Calculated properties

Formula  System  Functional  Remark  Result
clean monoclinic ZrO$_2$(-111) surface  P atom (bonded to 3 H, and to Zr of the surface) of intact adsorbed PH3, surface coverage 0.75 nm⁻²  HSE06 ΔSCF on r²SCAN+rVV10 geometries  its lab check passed, but had no case like this  BE(P 2p3/2) relative to E$_{vac}$ of the surface prior to adsorption (single-line experimental calibration) 136.59 eV
SiO$_2$ layer on the (001) surface of silicon  added P atom (bonded to 3 Si at 2.29 to 2.31 Å; 0.6 Å into the Si from the interface) at a Si dangling bond (backed by three Si, a model of the Pb1 centre) with P in place of the Si (charge 0; 0.6 Å into the Si from the interface) in a stack  r²SCAN ΔSCF on HSE06 geometries  atoms' shifts narrowly missed their lab check; one small model of the interface  P 2p3/2 peak position in binding energy (zero at the Si VBM, one-point experimental calibration) 128.65 eV
clean InP(110) surface  surface P atom (bonded to In, and to F and Cl of the adsorbate; 1.8 Å above the adsorbate-free surface's top heavy atom) beside reacted ClF3 (split into Cl (on In and P), 2 × F (on In) and F (on P)), surface coverage 0.68 nm⁻²  r²SCAN ΔSCF on r²SCAN+rVV10 geometries  its lab check passed, but had no case like this; other products may be lower; less sure, as electrons probably drifted into a level that the hole pulls down  BE(P 2p3/2) relative to E$_{vac}$ of the surface prior to adsorption (single-line experimental calibration) 136.57 eV; P 2p3/2 CLS relative to the substrate component 3.25 eV; final-state (screening) contribution to the P 2p3/2 binding energy shift from the substrate line 0.97 eV
HfO$_2$/SiO$_2$ on Si$_{0.75}$Ge$_{0.25}$(001) pseudomorphically strained to Si  added P atom (bonded to 1 Si at 2.33 Å and 2 Ge at 2.35 Å; 0.5 Å into the Si0.75Ge0.25 from the Si0.75Ge0.25/SiO2 interface at the channel's lower face) at a Si dangling bond (backed by two Ge and one Si) with P in place of the Si (charge 0; 0.5 Å into the Si0.75Ge0.25 from the Si0.75Ge0.25/SiO2 interface at the channel's lower face) in a stack  r²SCAN ΔSCF on HSE06 geometries  atoms' shifts narrowly missed their lab check; one small model of the interface; the alloy is an ordered stand-in  P 2p3/2 BE referenced to the Si$_{0.75}$Ge$_{0.25}$ VBM (calibrated to a single experimental peak) 128.59 eV
bare CoSi2(111), ending in a Si-Co-Si trilayer  P atom (bonded to 3 Si and Co of the surface) of reacted PCl3 (split into P (on Co and Si), 2 × Cl (on Si) and Cl (on Co and Si)), coverage 0.91 per nm²  RPBE ΔSCF on r²SCAN+rVV10 geometries  its lab check passed, but had no case like this; other products may be lower  P 2p3/2 binding energy (referenced to the Fermi level, calibrated to one measured line) 129.32 eV